At the DFT-r2SCAN level, MnCr3S5Br (Cm) shows a density of 3.97 g/cm³, an energy above competing phases of 70 meV/atom and a cohesive energy of 4.01 eV/atom.